Simulation summary

At the PET-OMat-S+D3(BJ) (machine-learned potential) level, LiTlBr2Cl2 (Cm) (1 + 1 superlattice) shows a Voigt–Reuss–Hill shear modulus of 8.69 GPa, a VRH-averaged elastic modulus E of 22.28 GPa, a highest Γ-point phonon frequency of the simulation cell of 279.3 cm-1 and an isotropic Poisson ratio (VRH) of 0.283.
At the PBEsol level, triclinic Zr2HfGeO8 (P-1) (2/2 superlattice) shows an onset of the high-absorption region (α ≥ 10/μm) of 4.347 eV, a reflectance at 589 nm of 16.41 %, a real part of the complex refractive index at 589 nm of 2.362, a k at 589 nm of 0.000, a real part of the complex refractive index at 193 nm of 2.740 and a k at 193 nm of 1.109.
At the SevenNet-0 (machine-learned potential) level, monoclinic ZrTaV2GeSi (Pm) (2/2 superlattice) shows a mean atomic volume of 16 A^3/atom.
At the r2SCAN level, orthorhombic Ta4CoNi (Cmme) (1/1 superlattice) shows a mean atomic volume of 15 A^3/atom.
At the revTPSS level, trigonal ScTiCuAl3 (P3m1) (1/1 superlattice) (remark: doubtful: it includes the strain energy of another functional's geometry) shows a formation energy per atom of -0.4 eV atom⁻¹.
According to r2SCAN, cubic MoMnFeGa (F-43m) has a reflectance at 589 nm of 65.58 %, a real part of the complex refractive index at 589 nm of 5.987, a k at 589 nm of 4.557, a real part of the complex refractive index at 193 nm of 1.287 and a k at 193 nm of 1.964.
According to TPSS, orthorhombic PdAg2Se (Cmcm) (remark: doubtful: it includes the strain energy of another functional's geometry) has a formation energy per atom of -0.1 eV atom⁻¹.
At the HSE06 level, monoclinic Mg3Cd3SeSTe4 (Cm) (1/1 superlattice) shows a computed energy band gap of 2.0 eV.